Calculations on Bi substituting for Te in InGa3TeSe3 (P3m1) (1 in 4) with MACE-MPA-0+D3(BJ) (machine-learned potential) yield a substitution energy E_sub of 1.13 eV.